DFT results

Q: What does r2SCAN with HSE06's shift give for amorphous Sn42In29Zn29 oxide (remark: a learned potential made the glass)?
A: The index of refraction (n) for 633 nm light is 2.089.

Task: estimate the r2SCAN with HSE06's shift result for Al$_{0.38}$Sn$_{0.35}$In$_{0.27}$O$_{1.68}$ glass (remark: a learned potential made the glass).
Answer: index of refraction (n) for 633 nm light 1.936

Q: What does r2SCAN with HSE06's shift give for In$_{0.82}$Mg$_{0.18}$O$_x$ glass (remark: a learned potential made the glass)?
A: The index of refraction (n) for 633 nm light is 2.092.

Task: estimate the r2SCAN with HSE06's shift result for amorphous In84Si16 oxide (remark: a learned potential made the glass).
Answer: index of refraction (n) for 633 nm light 2.015